Calculated properties

Task: estimate the SevenNet-l3i5 (machine-learned potential) result for tetragonal SrSnO3.
Answer: formation enthalpy -2.21 eV per atom

Task: estimate the PET-MAD-S 1.6+D3(BJ) (machine-learned potential) result for Be2LaN2Cl [P-6m2].
Answer: formation enthalpy -1.00 eV per atom

Task: estimate the MACE-MPA-0 (machine-learned potential) result for YGaAl2O6 [Cm, no. 8].
Answer: formation enthalpy -2.91 eV per atom

Task: estimate the r2SCAN+rVV10 result for Mg2AsBr [R3m] (remark: doubtful: it includes the strain energy of another functional's geometry).
Answer: formation enthalpy -0.93 eV per atom

Q: What does r2SCAN give for CeAsO4 [I41/a] (remark: doubtful: it includes the strain energy of another functional's geometry)?
A: The formation enthalpy is -2.59 eV per atom.

Task: estimate the PET-OMat-S (machine-learned potential) result for CoTi2Al [R3m, no. 160].
Answer: formation enthalpy -0.11 eV per atom

Q: What does PBE give for PtPd2Ni3Si3 [Amm2, no. 38]?
A: The formation enthalpy is -0.63 eV per atom.

Q: What does PBE give for Sc2Ge2Te5 [P-3m1, no. 164] (remark: doubtful: it includes the strain energy of another functional's geometry)?
A: The formation enthalpy is -0.68 eV per atom.

Task: estimate the PBEsol result for V5P4Br4 [Cm, no. 8] (remark: doubtful: it includes the strain energy of another functional's geometry).
Answer: formation enthalpy -0.53 eV per atom

Task: estimate the PET-OMAD-S (machine-learned potential) result for V6GaAl5 [C2/m, no. 12] (remark: doubtful: it relaxed to a cell whose proportions differ from the given one's by over 8%).
Answer: formation enthalpy -0.21 eV per atom

Task: estimate the PET-OMat-S (machine-learned potential) result for Ge3Si7 [R3m].
Answer: formation enthalpy 0.02 eV per atom

Q: What does PBE give for ordered InGa0.5Al0.5O3 [P-6m2, no. 187]?
A: The formation enthalpy is -1.95 eV per atom.

Task: estimate the PBEsol result for delta′-NbN [P63/mmc].
Answer: formation enthalpy -1.37 eV per atom
Experimentally, NbN (phase not stated) has a formation enthalpy of -59 kcal/mol (298 K).

Q: What does optB88-vdW give for TiMoN2 [Cc] (remark: doubtful: it includes the strain energy of another functional's geometry)?
A: The formation enthalpy is -1.24 eV per atom.

Task: estimate the revPBE result for Mn4ZnO8 [C2/m, no. 12].
Answer: formation enthalpy -1.66 eV per atom

Q: What does r2SCAN give for TaCu [Pm-3m, no. 221] (relaxed from the CsCl structure type)?
A: The formation enthalpy is 0.20 eV per atom.

Task: estimate the PBE result for InAgO [Cmme, no. 67].
Answer: formation enthalpy -0.30 eV per atom

Q: What does PET-MAD-S 1.6 (machine-learned potential) give for In7As2Sb5 [R3m, no. 160]?
A: The formation enthalpy is -0.26 eV per atom.

Task: estimate the r2SCAN result for Al4NPSb2 [R3m, no. 160].
Answer: formation enthalpy -0.24 eV per atom

Q: What does MACE-MPA-0 (machine-learned potential) give for Ba2PbAs2 [Cmc21]?
A: The formation enthalpy is -0.83 eV per atom.

Q: What does r2SCAN give for ZrVO4 [Pmc2_1, no. 26] (ferromagnetic)?
A: The formation enthalpy is -3.01 eV per atom.

Task: estimate the LDA result for ordered Ag3CrO4Br0.5Cl0.5 [P4mm, no. 99].
Answer: formation enthalpy -1.06 eV per atom

Q: What does optB86b-vdW give for Sr2BiNbO6 [P4/mmm, no. 123] (remark: doubtful: it includes the strain energy of another functional's geometry)?
A: The formation enthalpy is -2.44 eV per atom.

Task: estimate the PBEsol result for LiAuRe2O8 [I-4, no. 82].
Answer: formation enthalpy -1.40 eV per atom

Q: What does PBEsol give for RbLaHf2O6 [P4/mmm]?
A: The formation enthalpy is -3.34 eV per atom.

Task: estimate the PBE result for Zr4NiP [P4/mcc, no. 124].
Answer: formation enthalpy -0.68 eV per atom

Q: What does PBE give for MgCd2S2Se [P3m1]?
A: The formation enthalpy is -0.85 eV per atom.

Q: What does PET-OMAD-S (machine-learned potential) give for SrMg2As2 [P-3m1, no. 164]?
A: The formation enthalpy is -0.96 eV per atom.

Task: estimate the PBEsol result for LiIn3Ga3Bi [P4mm].
Answer: formation enthalpy -0.04 eV per atom

Task: estimate the MACE-MPA-0 (machine-learned potential) result for CoAg [Fdd2, no. 43].
Answer: formation enthalpy 0.43 eV per atom

Task: estimate the AM05 result for Ta5As4 [I4/m, no. 87].
Answer: formation enthalpy -0.53 eV per atom

Q: What does r2SCAN give for CaAuGe [P-62m, no. 189]?
A: The formation enthalpy is -0.63 eV per atom.